First-principles data

Q: What does r2SCAN+U give for CuAu₂F₁₂ (C2/c)?
A: The quadrupole coupling size (Au) is 133 MHz and the highest NQR line (Au) is 68.5 MHz.

Q: What does r²SCAN give for RbAu(N3)4 (C2/c)?
A: The quadrupole coupling size (Au) is 246 MHz and the highest NQR line (Au) is 123 MHz.

Task: estimate the r²SCAN result for Zr₅Co₂Ir (I4/mcm).
Answer: quadrupole coupling size (Ir) 136 MHz and highest NQR line (Ir) 68.0 MHz

Q: What does r²SCAN give for Ca₂Ir₂Ge₂C (C2/m)?
A: The quadrupole coupling size (Ir) is 131 MHz and the highest NQR line (Ir) is 72.2 MHz.